First-principles data

compound  system  method  remark  C_Q (e²qQ/h) of ¹¹⁵In [MHz]  ηQ
amorphous InGaZnO4 of low density (4.75 g/cm³)  In atom (bonded to 5 O; 2.84 Å from the defect) at an O vacancy (charge +2; the missing O was bonded to 2 In and 1 Ga; nearest metals Ga at 2.0 Å, In at 2.4 Å, Zn at 2.8 Å, Ga at 2.8 Å and In at 2.8 Å)  r²SCAN  such values missed their lab check, which had only other elements; a learned potential made the glass; includes a lasting rearrangement of the glass  361  0.59